Computed values

[DFT (PBEsol)] B2 rhodium aluminide (remark: without LO-TO splitting): highest zone-center phonon frequency = 290 cm⁻¹
[DFT (PBE)] Nd3NiAlS7 (P63, #173): lattice constant a = 9.859 Å, lattice constant c = 6.224 Å
[DFT (PBE)] zinc-blende aluminum phosphide (F-43m, #216): bulk modulus = 83 GPa [experimental value: bulk modulus 95 GPa]
[PBEsol+D3] Ga2NP (Cm): formation energy = -0.4 eV per atom